formula & system & functional & remark & eff. coordination no., cation layer 7 from the higher-vacuum-level side & eff. coordination no., cation layer 8 from the higher-vacuum-level side \\
\hline
vacuum-separated Hf$_{0.5}$Zr$_{0.5}$O$_{2}$ (100) slab containing 8 cation planes and constructed from the tetragonal structure (space group P42/nmc) & indexed on a 3.6 × 3.6 × 5.2 Å cell, Hf and Zr in alternate planes, with 1 × (3 O replaced by 2 N) on each face per 37 Å² cell & r²SCAN+rVV10 & not checked against measurements; it may have no barrier to the lower form; only metastable & 6.7 & 4.8 \\